First-principles data

Crystal  Space group  Case  Functional  Remark  Result
B11 TiCu  -  averaged over orientations, single crystal with fully diffuse surfaces  r2SCAN + a Boltzmann size-effect model  not checked against measurements; its bulk resistivity comes from a calculation that missed its lab check  line resistivity at 295 K (5 nm CD, aspect ratio 1) 42.7 uOhm cm; line resistivity at 295 K (10 nm CD, aspect ratio 1) 30.7 uOhm cm; line resistivity at 295 K (20 nm CD, aspect ratio 1) 24.8 uOhm cm; line resistivity at 295 K (50 nm CD, aspect ratio 1) 21.5 uOhm cm
alpha-ThSi2-type LaSi2  I41/amd  (101) top surface, current in that plane and perpendicular to [010], single crystal with fully diffuse surfaces  r2SCAN + a Boltzmann size-effect model  not checked against measurements; its bulk resistivity comes from a calculation that missed its lab check  line resistivity at 295 K (5 nm CD, aspect ratio 1) 56.6 uOhm cm; line resistivity at 295 K (10 nm CD, aspect ratio 1) 39.6 uOhm cm; line resistivity at 295 K (20 nm CD, aspect ratio 1) 31.3 uOhm cm